[ωB97M-V//r²SCAN+rVV10] Ti(NMe2)4 adsorbed on fluorinated β-Ga2O3(010), with 2.9 terminal F and 8.7 bridging F per nm², molecularly adsorbed at 0.73 per nm² (remark: not checked against measurements; the surface is metastable, as it has a lower form): adsorption energy (negative if bound) = -3.69 eV